First-principles data

We ran ωB97M(2) with measured sublimation enthalpies on the reaction WH2Cp2(g) + 1/4 CH3CH(CH3)OH(g) → W(s) + 7/2 CH3CCH(g) + 1/4 CO(g) (remark: the same calculation in ωB97M-V missed its lab check) and found that its reaction enthalpy at 298 K is 5.02 eV. When the reaction NiCp2(g) + 25 O3(g) → Ni(s) + 10 CO2(g) + 25 O2(g) + 5 H2O(g) is calculated with ωB97M(2) with measured sublimation enthalpies (remark: the same calculation in ωB97M-V missed its lab check), the reaction enthalpy at 298 K is -101.34 eV. When the reaction Rh(MeCp)(chd)(g) + 12 HCOOH(g) → Rh(s) + 24 CO(g) + 39/2 H2(g) (chd: 1,3-cyclohexadiene) is calculated with ωB97M-V with measured sublimation enthalpies (remark: this method missed its lab check), the reaction enthalpy at 298 K is 18.25 eV. When the reaction Ru(C6H6)(chd)(g) + 8 O3(g) → Ru(s) + 12 CO2(g) + 7 H2(g) (chd: 1,3-cyclohexadiene) is calculated with ωB97M-V with measured sublimation enthalpies (remark: this method missed its lab check), the reaction enthalpy at 298 K is -65.88 eV. When the deposition of solid Mo from one MoOCl4(g) and 2 Al(CH3)3(g), releasing 2 Al(CH3)Cl2(g), CO(g) and 3 CH4(g) is calculated with ωB97M-V with measured sublimation enthalpies (remark: this method missed its lab check), the reaction enthalpy at 298 K is -5.85 eV.